{"compound": "Sc4S3O3", "space_group": "C2", "method": "PET-OMat-S (machine-learned potential)", "arithmetic mean of the Voigt and Reuss shear moduli [GPa]": 45.01, "Hill Young's modulus EH [GPa]": 115.9, "νH": 0.288, "vL (polycrystal) [km/s]": 6.992, "vt (polycrystal) [km/s]": 3.818, "θD^el [K]": 489.0}
{"compound": "orthorhombic BaCd₂F₆", "space_group": "Immm", "method": "PBEsol", "arithmetic mean of the Voigt and Reuss shear moduli [GPa]": 17.30, "Hill Young's modulus EH [GPa]": 48.66, "νH": 0.406, "vL (polycrystal) [km/s]": 4.316, "vt (polycrystal) [km/s]": 1.716}